DFT results

anti-NiAs-type rhodium monoboride by RPBE (remark: not checked against measurements) -> electron-phonon coupling strength λ 0.163, transport electron-phonon coupling constant λ_tr along a 0.183, transport electron-phonon coupling constant λ_tr along c 0.156, logarithmic average phonon frequency ω_log 22.9 meV